{"formula": "Ag2Al2Te3Se", "sg": "C2", "xc": "GW (G0W0 from r2SCAN)", "calculated direct band gap [eV]": 2.29, "Z factor at the valence band edge": 0.78, "Z factor at the conduction band edge": 0.80, "calculated band gap in the presence of spin-orbit coupling [eV]": 2.17, "calculated direct band gap with SOC [eV]": 2.17}
{"formula": "HgP2", "sg": "P43212", "xc": "HSE", "calculated direct band gap [eV]": 1.91, "calculated band gap in the presence of spin-orbit coupling [eV]": 1.80, "calculated direct band gap with SOC [eV]": 1.92}
{"formula": "AcPtI", "sg": "P-3m1", "xc": "HSE", "calculated direct band gap [eV]": 1.17, "calculated band gap in the presence of spin-orbit coupling [eV]": 0.90, "calculated direct band gap with SOC [eV]": 1.13}
{"formula": "Pt(SO4)2", "sg": "P21/c", "xc": "HSE", "calculated direct band gap [eV]": 0.94}
{"formula": "Bi3VO7", "sg": "P-1", "xc": "HSE", "calculated direct band gap [eV]": 3.84, "calculated band gap in the presence of spin-orbit coupling [eV]": 3.62, "calculated direct band gap with SOC [eV]": 3.65}
{"formula": "ScGaO3", "sg": "C2/c", "xc": "HSE", "calculated direct band gap [eV]": 5.42, "calculated band gap in the presence of spin-orbit coupling [eV]": 5.30}
{"formula": "CaAgP", "sg": "P4/nmm", "xc": "HSE", "calculated direct band gap [eV]": 0.86, "calculated band gap in the presence of spin-orbit coupling [eV]": 0.86}
{"formula": "NiAl2S4", "sg": "R-3m", "xc": "HSE", "calculated direct band gap [eV]": 2.17}
{"formula": "CuSnBr3", "sg": "C2/m", "xc": "HSE", "calculated direct band gap [eV]": 2.71, "calculated band gap in the presence of spin-orbit coupling [eV]": 2.52, "calculated direct band gap with SOC [eV]": 2.65}
{"formula": "C20H12CuN2O4", "sg": "C2/c", "xc": "HSE", "calculated direct band gap [eV]": 3.48}
{"formula": "Li3VSiO4(CO3)", "sg": "P21/m", "xc": "HSE", "calculated direct band gap [eV]": 3.42}
{"formula": "BiCd4O(BO3)3", "sg": "Cm", "xc": "HSE", "calculated direct band gap [eV]": 4.20, "calculated band gap in the presence of spin-orbit coupling [eV]": 3.35, "calculated direct band gap with SOC [eV]": 3.88}